Q: What does r2SCAN meta-GGA give for substitutional Hf on the Sn site in TiSnSe4 [P-3m1] (1 out of 8) (remark: doubtful: it includes the strain energy of another functional's geometry)?
A: The energy of substitution is -2.9 eV.

Task: estimate the LAK result for CsRu2AsP [Cmcm].
Answer: D(E) averaged from about 0.4 eV below to about 0.4 eV above EF 0.468 states/eV per atom

Q: What does DFT (PBEsol) give for substitutional P on the Ge site in LaYGeSe [R3m] (1 out of 7)?
A: The D(E) averaged from about 0.4 eV below to about 0.4 eV above EF is 0.286 states/eV per atom.

Task: estimate the MVS result for a (100) slab of LaCu2P2 [I4/mmm] (3.9 Å thick film).
Answer: electron work function 3.8 eV

Q: What does DFT (PBEsol) give for a (110) slab of Fe5PtPd3Ni [P4mm] (5.6 Å thick film)?
A: The D(E) averaged from about 0.2 eV below to about 0.2 eV above EF is 0.887 states/eV per atom, the spin polarization near the Fermi level is -65.62 % and the maximum local spin moment is 3.180 μ_B.

Q: What does DFT (PBEsol) give for CsKCd2P2 [P-3m1]?
A: The electron effective mass m* is 0.05 m_0.

Task: estimate the N12 result for Zr4NbC4 [I4/m].
Answer: D(E) averaged from about 0.4 eV below to about 0.4 eV above EF 0.417 states/eV per atom

Task: estimate the DFT (PBEsol) result for a (100) slab of AgSbS2 (silver antimony disulfide) [P2/c] (9.8 Å thick film).
Answer: VBM depth below vacuum 5.2 eV

Task: estimate the TASK result for a (11-20) slab of Ca2AsI [R-3m] (10.8 Å thick film).
Answer: VBM depth below vacuum 3.7 eV

Task: estimate the HSE06 hybrid DFT result for a (11-20) slab of NaMgCuF6 [P312] (5.1 Å thick film) (remark: doubtful: the run may have ended in a false, metastable or unconverged electronic or spin state).
Answer: CBM depth below vacuum 7.0 eV

Task: estimate the vdW-DF-cx result for Sr8BiSb2AsBr4 [Pm].
Answer: electron effective mass m* 0.21 m_0

Task: estimate the GAM result for a (010) slab of Fe2P2O7 (iron(II) pyrophosphate) [P21/c] (4.9 Å thick film).
Answer: maximum local spin moment 3.607 μ_B

Task: estimate the DFT (PBEsol) result for MnFePt3Ni3 [Pmmm].
Answer: a 3.657 Å, b 3.718 Å, cell length c 7.457 Å, calculated density 14.28 g/cm^3, average nearest-neighbor distance 2.557 Å and mean nearest-neighbour (NN) distance of platinum for a coordination number of 12 2.634 Å

Q: What does PET-OMAD-S (machine-learned potential) give for ordered Ga0.75In0.25As0.875Sb0.125 [Cm]?
A: The S-wave velocity of the polycrystalline material is 2.384 km/s and the ΘD (elastic) is 271.2 K.

Q: What does optB88-vdW give for RuPt2O6 [P-31m]?
A: The magnetic moment per atom is 0.2 μ_B/atom.

Task: estimate the DFT (PBEsol) result for the (001) surface of CrCo2 [Cmcm] (9.8 Å film) (remark: doubtful).
Answer: D(E) averaged from about 0.2 eV below to about 0.2 eV above EF 1.271 states/eV per atom, spin polarization near the Fermi level -18.48 % and maximum local spin moment 1.018 μ_B